Simulation summary

We ran r²SCAN on a (11-20)-oriented surface of B2NP (space group R3m) (8.6 Å thick film) and found that its ionization potential is 5.01 eV.
When Mg replacing Bi in demicheleite-(Cl) (bismuth sulfochloride) (space group Pnma) (on 1 of 8 sublattice sites) is calculated with PBE+D3(BJ), the lattice constant a is 8.364 Å, the lattice constant b is 3.987 Å, the lattice constant c is 8.966 Å, the mean distance from the doped site to its 5 nearest neighbours is 2.585 Å and the change in volume per atom is -1.546 %.